Al$_5$Ti$_3$ [P4/mmm] was studied in r2SCAN+SOC, where its DOS near E$_F$ (about ±0.2 eV) equals 0.611 states/eV per atom.